Simulation summary

formula; space group; theory; shear modulus (Hill average) [GPa]; Young's modulus (Hill average) [GPa]; highest zone-centre vibration of the computed cell [cm⁻¹]; energy of mixing from Mg3Si2GeP6 and Zn3Si2GeP6 in the P31m structure [meV/atom]; Poisson's ratio (Hill average); longitudinal speed of sound in a polycrystal [km/s]
MgZn2Si2GeP6; Cm; SevenNet-l3i5 (machine-learned potential); 21.28; 56.96; 444.7; -1.310; 0.339; 5.283